Crystal  Space group  Case  Method  Result
La2NbAsO8  I-4m2  -1% biaxial strain in the (100) plane  MACE-MPA-0 (machine-learned potential)  E(ε) − E(0) 2.651 meV atom⁻¹; mean in-plane stress σ∥ (positive = tensile) -2.676 GPa
V3B4  Immm  +2% uniaxial strain along [100], other dimensions held  PET-OMat-S (machine-learned potential)  E(ε) − E(0) 6.404 meV atom⁻¹; longitudinal stress in uniaxial tension (+) or compression (−) 11.84 GPa
InGaS3  Cmc21  -3% uniaxial strain along [100], other dimensions held  r²SCAN+D3(BJ)-ATM  E(ε) − E(0) 7.853 meV atom⁻¹; longitudinal stress in uniaxial tension (+) or compression (−) -3.870 GPa
antifluorite lithium telluride  -  -1.5% biaxial strain in the (001) plane  rev-vdW-DF2  E(ε) − E(0) 1.844 meV atom⁻¹; mean in-plane stress σ∥ (positive = tensile) -0.882 GPa